Formula & Case & Functional & Remark & Calculated thin-slab E$_g$ at the TS including surface states [eV] \\
\hline
α-cristobalite SiO$_2$(101) at a hydroxyl coverage of 4.9 nm⁻² (one OH per silanol Si) & reaction Al-O-H* + SiH(NMe2)3 → Al-O-SiH(NMe2)2* + HNMe2 (next cycle's ligand exchange; following O-H* + AlMe3 → O-AlMe2* + CH4 and then O-AlMe2* + H2O → O-AlMe(OH)* + CH4 and then O-AlMe(OH)* + H2O → O-Al(OH)2* + CH4; the grafted Al is bonded to one O and one OH of the surface), slab area 1.63 nm² per cell & HSE06-D3(BJ)//r²SCAN+rVV10 & the saddle covers only part of the step; the starting surface has a lower form & 4.30 \\